Simulation summary

Task: estimate the HISS+SOC result for the (10-10) surface of Sc2GeS (R-3m) (6.4 Å film).
Answer: computed band gap 0.00 eV

Q: What does GGA-PBEsol give for a ScTiIr(100) slab (Pnma) (9.7 Å film)?
A: The surface energy is 1.96 J/m².

Q: What does r2SCAN+D3(BJ) give for ordered ZrS<sub>0.5</sub>Se<sub>1.25</sub>Te<sub>0.25</sub> (P3m1)?
A: The density of states within about 0.4 eV of the Fermi level is 0.217 states/eV per atom.

Task: estimate the HSE06 hybrid DFT result for a Sb substitutional on P in ZnFePO<sub>5</sub> (P-1) (1 in 4).
Answer: substitution energy 5.20 eV